Simulation summary

Mg3TiNi4(110) (P4/mmm), d_slab = 8.4 Å by DFT (PBEsol) => calculated band gap 0.00 eV